{"formula": "rutile TiO₂ with 1 Ti replaced by Hf in a supercell of 8 formula units", "case": "space group C2/m, zero stress", "xc": "DD-PBE0 on r2SCAN+rVV10 geometries", "remark": "not checked against measurements", "theoretical band gap [eV]": 3.23}